First-principles data

Compound; Space group; Method; Result
Ca2Rh5Ga4; Fmmm; DFT-r2SCAN; "nearest neighbours (Rh–Ga) 2.40 Å; nearest neighbours (Ca–Ga) 3.26 Å"
spinel CrLiGeO4; Imma; r2SCAN+U; "nearest neighbours (Ge–O) 1.88 Å; nearest neighbours (Li–O) 1.93 Å; nearest neighbours (Cr–O) 1.99 Å"
orthorhombic TiCoK2S4; Fddd; r2SCAN+rVV10; "nearest neighbours (Ti–S) 2.26 Å; nearest neighbours (Co–S) 2.27 Å; nearest neighbours (K–S) 3.39 Å"
monoclinic RhPd2Te4; C2/m; DFT-r2SCAN; "nearest neighbours (Pd–Te) 2.68 Å; nearest neighbours (Rh–Te) 2.70 Å"